HgBiO₂ [P4mm] was studied in LDA (VWN), where its electronic DOS in a window of about ±0.2 eV centered on the Fermi energy equals 1.016 states/eV per atom and its Fermi velocity averaged over the Fermi surface equals 1.564 10⁵ m/s.